Calculations on O penetration into C49-TiSi$_2$ through its Si-terminated (021) surface (axes a < c < b, the most weakly bound atom of an adsorbed layer of 4.9 O atoms/nm² (4 per cell), with the others left on the surface, from its most stable site on the surface to that up to 2.37 Å deep) with rev-vdW-DF2 + harmonic transition-state theory (remark: not checked against measurements; the real surface would probably be partly covered by its own adatoms) yield a log₁₀(k/s⁻¹) at 200 °C of -9.9, a log₁₀(k/s⁻¹) at 300 °C of -5.9 and a log₁₀(k/s⁻¹) at 400 °C of -3.0.
With harmonic transition-state theory on r²SCAN+rVV10//rev-vdW-DF2, we obtain for the reaction SiH2SiH2SiH2* → SiH2SiH2* + SiH2* on Si-terminated Mo5Si3(110) (remark: the same calculation in rev-vdW-DF2 missed its lab check on barriers; the saddle has no imaginary mode on a rigid slab) a log10 of the forward rate constant in s⁻¹ at 200 °C of 4.9, a log10 of the forward rate constant in s⁻¹ at 300 °C of 6.2, a log10 of the forward rate constant in s⁻¹ at 400 °C of 7.2 and a log10 of the backward rate constant in site⁻¹ s⁻¹ at 300 °C and unit coverages of 7.5.
Calculations on the dissociation of adsorbed Co(CH$_2$CHCH$_2$)(CO)$_3$ into adsorbed Co(CH$_2$CHCH$_2$)(CO)$_2$ and CO on the Co/Si-terminated CoSi(100) surface bearing 15.4 H atoms per nm² (periodic surface cell of 1.56 square nanometres) with harmonic transition-state theory on RPBE//rev-vdW-DF2 (remark: may be too fast, as any rise to the separated fragments isn't counted) yield a log10 of the reactive sticking coefficient at 300 °C, neglecting site blocking by the layer of -16.9.
With DD-PBE0 on HSE06 geometries, we obtain for Ge on Ga's site next to interstitial N in wurtzite GaN (P63mc) (charge +1, spin 1/2, about C1 symmetry, nucleus: Ga with 4 N at 1.91 to 1.94 Å, 2.64 Å from the atom with the most spin) (remark: the isotropic part lacks core polarization) a Fermi contact term for ⁶⁹Ga of 78.9 MHz and a Ga-69 dipolar hyperfine constant A$_{dip}$ (A∥ = A$_{iso}$ + 2A_dip) of 12.9 MHz.
Calculations on the transition state of the gas-phase protolysis RhCl3F3 + HCl → RhCl4F2 + HF (quartet path) with ωB97X-D3(BJ) yield a length of the breaking Rh–F bond of 2.62 Å, a Mayer bond index of the breaking Rh···F bond of 0.15, a length of the breaking H–Cl bond of 2.13 Å, a Mayer bond index of the breaking H···Cl bond of 0.10, a d(Rh–Cl) of the forming bond of 3.01 Å and a Rh–Cl Mayer bond order (forming bond) of 0.21.
With harmonic transition-state theory on optB88-vdW//rev-vdW-DF2, we obtain for the SiH$_2$F$_2$* → SiH$_2$F* + F* elementary reaction on Si-terminated ZrSi$_2$ ((021) facet, axes c < a < b) (remark: the same calculation in rev-vdW-DF2 missed its lab check on barriers; DFT didn't follow the whole path) a log10 of the forward rate constant in s⁻¹ at 200 °C of 8.3, a log10 of the forward rate constant in s⁻¹ at 300 °C of 8.9, a log10 of the forward rate constant in s⁻¹ at 400 °C of 9.3, a log10 of the backward rate constant in site⁻¹ s⁻¹ at 300 °C and unit coverages of 2.4 and a log10 of the reaction probability per incident gas molecule at 300 °C of -4.2.
Calculations on an O atom (bonded to 3 In and 1 Zn; 3.34 Å from the defect) at interstitial H (charge -1; as a hydroxyl; nearest metals Zn at 2.4 Å, Zn at 2.4 Å, In at 2.6 Å, In at 2.7 Å and Zn at 2.7 Å) in amorphous oxide of In and Zn in the atomic ratio 1:2 with LAK on r²SCAN geometries (remark: such values missed their lab check; a learned potential made the glass; it may ionize in a larger cell; metals trap two of the electrons, and in HSE06 such forms are almost never as stable as charge +1; includes a lasting rearrangement of the glass) yield an oxygen-17 quadrupolar coupling C_Q of 1.95 MHz.
With LAK ΔSCF on r²SCAN geometries, we obtain for an In atom (with a share of the trapped electrons; neighbours O at 2.08, 2.12 and 2.13 Å; nearest metal Ga at 2.65 Å; 2.03 Å from the defect) at an O vacancy holding one H (charge -1; as H on metal; the missing O was bonded to 1 In, 1 Ga and 1 Zn; nearest metals Ga at 1.5 Å, Zn at 1.9 Å, In at 2.0 Å, Zn at 3.4 Å and Zn at 3.7 Å) in In-Ga-Zn oxide (amorphous, 2:1:2 metal atomic ratio) (remark: not checked against measurements; a learned potential made the glass; it may ionize in a larger cell; metals trap two of the electrons, and in HSE06 such forms are almost never as stable as charge +1; without the cell's charged background, about 0.2 eV higher per unit of positive charge) an In 3d BE shift vs. mean In BE of the defect-free film of -0.84 eV.
With r2SCAN meta-GGA, we obtain for an O atom (of a hydroxyl; neighbours In at 2.19 Å (which has 6 O), In at 2.22 Å (6 O), In at 2.25 Å (6 O); H at 1.012 Å; 1.01 Å from the defect) at interstitial H (charge +1; as a hydroxyl; nearest metals In at 2.6 Å, In at 2.7 Å, In at 2.8 Å, In at 2.9 Å and In at 3.0 Å) in amorphous oxide of In and Zn in the atomic ratio 2:1 (remark: such values missed their lab check; a learned potential made the glass) an oxygen-17 quadrupolar coupling C_Q of -4.23 MHz and a quadrupole asymmetry parameter η of 0.26.
Calculations on a single Sb atom adsorbed at an A-type, square-microfaceted step of Re(0001) with GGA-PBEsol (remark: the same calculation in r2SCAN+rVV10 missed its lab check on barriers) yield a hop barrier on the terrace at the top of the step of 0.100 eV, an edge-diffusion activation barrier at the lower step edge (hop mechanism) of 0.851 eV, a step-edge crossing barrier for a downward hop, referenced to the adatom at the upper edge of 0.397 eV, an Ehrlich–Schwöbel barrier via hopping (saddle-point energy at the step minus that on the terrace) of 0.340 eV, a push-out barrier for step descent, from the upper edge of 0.751 eV and an Ehrlich-Schwoebel (ES) barrier, exchange mechanism, as descent saddle minus terrace saddle of 0.694 eV.
With r²SCAN ΔSCF on r²SCAN+rVV10 geometries, we obtain for an O atom (in HO2; bonded to O, and to Hf of the surface) of reacted O3 (split into HO2 (with H from the slab, on Hf) and H2NO (with NH2 from the slab, with no bond to the surface)) on aminated m-HfO$_2$(001) with 3.8 bridging NH$_2$/nm² and 3.8 bridging OH/nm² (coverage 0.95 × 10¹⁴ cm⁻²) (remark: not checked against measurements; the surface is metastable, as it has a lower form; other products may be lower) an O 1s BE shift (reference: O attached to O in O$_3$ vapor) of -4.78 eV, an initial-state contribution to the O 1s core-level shift relative to O bonded to O in gas-phase O$_3$ of -2.01 eV and a screening contribution to the O 1s binding energy shift vs. O bonded to O in gaseous O$_3$ of -2.77 eV.
With r²SCAN+rVV10, we obtain for the reaction Zr(NMe2)4 → Zr(NMe2)3* + NMe2* (dissociative adsorption) on bare TiN(100) (1.16 nm² cell) (remark: not checked against measurements; its electronic state is in doubt) an adsorption energy before reaction (negative if bound) of -3.19 eV, a ΔE$_{rxn}$ from the separated reactants to the product of -2.65 eV and an energy of reaction from isolated reactants to product, at the best site identified of -2.71 eV.
With DD-PBE0 on HSE06 geometries, we obtain for a H–H defect pair (H$_{\mathrm{i}}$–H$_{\mathrm{i}}$) in bixbyite yttrium oxide (charge -1, spin 1/2, about C3 symmetry, nucleus: O with 4 Y at 2.26 to 2.35 Å and 1 H at 2.40 Å, 2.4 Å from the atom with the most spin, mean of 3 alike) (remark: this charge is never the stable one) an isotropic ¹⁷O HFCC of -21.4 MHz, a ¹⁷O anisotropic hfi parameter (A∥ − a)/2 of -13.0 MHz, a C$_Q$(¹⁷O) of -1.15 MHz and a spin density integrated over the atom's Voronoi cell of 0.074 electrons.
Calculations on the S–vacancy pair moving on the O sublattice in θ-alumina (path: the lowest for long-range travel along one line, charge 0) with r2SCAN meta-GGA (remark: not checked against measurements) yield a lowest eigenvalue of the saddle-point elastic dipole tensor relative to the orientation-averaged ground state (positive for lattice expansion) of 0.0 eV, a middle principal value of the elastic dipole difference between the transition state and the orientational average of the ground state, positive for expansion of 5.9 eV and a largest principal value of the saddle-point elastic dipole tensor relative to the orientationally averaged ground-state dipole tensor (positive for lattice expansion) of 15.2 eV.
Calculations on an O atom (bonded to 2 In and 2 Zn; 2.96 Å from the defect) at an O vacancy holding two H (charge +2; as one H on metal and a hydroxyl; the missing O was bonded to 1 In and 2 Zn; nearest metals Zn at 1.9 Å, Zn at 2.0 Å, In at 2.2 Å, Zn at 2.7 Å and Zn at 3.1 Å) in In-Ga-Zn oxide (amorphous, 5:1:6 metal atomic ratio) with r2SCAN meta-GGA (remark: such values missed their lab check; a learned potential made the glass) yield an oxygen-17 quadrupolar coupling C_Q of 2.65 MHz and a quadrupole asymmetry parameter η of 0.54.
Calculations on Zr adatom on a freestanding 2H-MoTe$_2$ monolayer with rev-vdW-DF2 (remark: the same atoms are lower as another defect; not checked against measurements) yield a neutral formation energy referenced to hcp Zr of 4.09 eV.
With TASK on r²SCAN geometries, we obtain for cubic BN (F-43m) containing 5.3×10²¹ cm⁻³ substitutional C on B sites (6.25% site fraction) (periodic dopant array, charge state q = 0, cell fixed to the undoped r2SCAN lattice, local symmetry 3m, no SOC) (remark: not checked against measurements; the valence band edge is ill-defined) an energy of the lowest minority-spin VBM-derived level relative to the undoped VBM of -1.337 eV, a spectral weight of the lowest-energy component of the split valence band maximum in the minority-spin channel of 8 %, an energy shift on doping of the second-lowest component of the split valence band maximum in the minority-spin channel of -0.124 eV, a share of the valence-band-edge spectral weight in its second-lowest split component (minority spin) of 64 %, a doping-induced shift of the third-lowest split valence-band-edge level in the minority-spin channel of 0.712 eV and a weight in the minority-spin spectral function of the third-lowest split valence-band-edge level of 24 %.
With optB86b-vdW on r²SCAN geometries, we obtain for vacancy-mediated Ca diffusion in ditungsten carbide (W$_2$C) (P$\bar{3}$1m) (replacing tungsten, with a tungsten-site vacancy as its partner) (remark: the same calculation in r2SCAN missed its lab check) an activation energy of diffusion at a fixed vacancy concentration of 2.96 eV.
With r²SCAN ΔSCF, we obtain for a Zn atom (neighbours O at 1.93, 2.00 and 2.01 Å; H at 1.64 Å; nearest metal Zn at 2.93 Å; 1.64 Å from the defect) at an O vacancy holding one H (charge +1; as H on metal; the missing O was bonded to 4 Zn; nearest metals Zn at 1.8 Å, Zn at 2.1 Å, Zn at 2.7 Å, Zn at 2.8 Å and Ga at 3.5 Å) in In-Ga-Zn oxide (amorphous, 1:3:6 metal atomic ratio) (remark: not checked against measurements; a learned potential made the glass; without the cell's charged background, about 0.2 eV higher per unit of positive charge) a Zn 2p BE shift vs. mean Zn BE of the defect-free film of 0.28 eV.
Calculations on an P atom inserted into amorphous Ta$_4$N$_5$ (initial guess: largest voids, structure relaxed, mean across sites) with r2SCAN meta-GGA (remark: not checked against measurements; a learned potential made the glass; an estimate, as the glass settled further at some sites) yield a solution energy referenced to bulk P of -0.12 eV.
Calculations on the reaction P=O + H2 → P(H)-OH of one molecule with one P=O bond in phosphosilicate glass (P/Si molar ratio 0.125, simulated as Si$_{32}$P$_4$O$_{74}$) (at one 1.45 Å P=O bond of the attacked PO4 unit, selected for low transition-state energy, the doubly bonded O bound to 1 P) with r²SCAN+rVV10 (remark: the glass is a bond-switching model) yield a computed HOMO–LUMO gap at Γ of the initial molecule-free cell of 5.48 eV, a computed E$_g$ (supercell, Γ, pre-reaction complex) of 5.54 eV and a computed Γ-point band gap of the product supercell of 5.59 eV.
Calculations on O vacancy close to the Ge(001)/GeO$_2$ interface (1.9 Å into the amorphous GeO2 from interface 1, total charge 0, reaction: Ge-Ge + H2O → Ge-OH + H-Ge) with RPBE (remark: one path at one site in one model; may include a change elsewhere in the stack; the products have a lower arrangement; not checked against measurements) yield a reverse activation energy of 0.93 eV and an energy of reaction (final minus initial state) of 0.64 eV.
With rev-vdW-DF2, we obtain for the reaction SiHCl3* → SiHCl2* + Cl* on Si-terminated IrSi(011) (axes b < a < c) precovered with 2.5 CH2CHCH2 per nm² (periodic surface cell of 1.57 square nanometres) (remark: this method missed its lab check on clean surfaces' barriers; the barrier may be too high, as the path starts above the reactants' lowest state; the layer rearranges into a higher form than its reference, and a lower one may exist; the clean surface's value is doubtful; the saddle is mainly another motion than the bond's breaking; further bonds break past the saddle) a ΔE$_{TS}$ relative to the clean surface (gas-phase reference for both) of 0.68 eV.
With HISS, we obtain for an H interstitial near the Al$_2$SiO$_5$/GaN(0001) interface (a-Al$_2$SiO$_5$ on N-face GaN(000$\bar{1}$), interface 2, 2.8 Å into the a-Al$_2$SiO$_5$, 1 O neighbours for q = +1, 1 Al for q = -1) (remark: one site in one model; not converged with the cell's size; its depth differs with its charge; the same calculation in HSE06 missed its lab check) an effective electron correlation energy, U_eff, of the defect in charge state 0 of -3.38 eV.